Calculated properties

Q: What does r2SCAN give for Y3RuNi2 [P4/mmm, No. 123]?
A: The DOS within ~0.2 eV of EF is 0.503 states/eV per atom.

Q: What does HSE06 give for the (101) surface of IrPtSn4 [P4/mmm] (11.1 Å film)?
A: The DOS within ~0.2 eV of EF is 0.211 states/eV per atom.

Task: estimate the HSE12s result for the (010) surface of Ag3Zn2F8 [C2/m] (9.6 Å film).
Answer: DOS within ~0.2 eV of EF 0.322 states/eV per atom

Q: What does r2SCAN give for the LaRhAl2 (001) surface [Cmcm, No. 63] (slab thickness = 10.9 Å)?
A: The DOS within ~0.2 eV of EF is 0.612 states/eV per atom.

Q: What does LDA give for a (10-10) film of Ba2LaAg6 (about 7 Å thick ({11-20} on the underlying hexagonal axes), with Hg for the outermost Ag) (remark: doubtful)?
A: The DOS within ~0.2 eV of EF is 0.909 states/eV per atom.

Task: estimate the HSE06 result for a (100) film of CaInN (about 11 Å thick (on the ordered crystal's own axes), with Ag for the outermost In).
Answer: DOS within ~0.2 eV of EF 0.421 states/eV per atom

Q: What does PBEsol give for Ag3SF2 [Immm, No. 71]?
A: The DOS within ~0.2 eV of EF is 0.280 states/eV per atom.

Q: What does PBEsol give for Mn3Co4Ga [I4/mmm, No. 139]?
A: The DOS within ~0.2 eV of EF is 0.604 states/eV per atom, the spin polarization near the Fermi level is 96.25 %, the Voigt–Reuss–Hill shear modulus is 113.1 GPa, the aggregate Young's modulus Y (VRH) is 291.0 GPa, the C11 is 411.7 GPa and the C12 is 92.33 GPa.

Q: What does rMS-RPBEl give for the Ca5Mg (110) surface [P4/mmm, No. 123] (slab thickness = 5.6 Å) (remark: doubtful)?
A: The DOS within ~0.2 eV of EF is 0.945 states/eV per atom.

Task: estimate the PBEsol result for the AuAg4Al (010) surface [Cmmm, No. 65] (slab thickness = 6.3 Å) (remark: doubtful: the k-mesh, or the interpolation on it, may be too coarse).
Answer: DOS within ~0.2 eV of EF 0.401 states/eV per atom

Q: What does PBEsol give for the La6Ag5Al (010) surface [Cmmm, No. 65] (slab thickness = 8.0 Å)?
A: The DOS within ~0.2 eV of EF is 1.058 states/eV per atom.

Task: estimate the r2SCAN result for the (001) surface of LaBi2Sb2 [Cmcm] (7.1 Å film).
Answer: DOS within ~0.2 eV of EF 0.501 states/eV per atom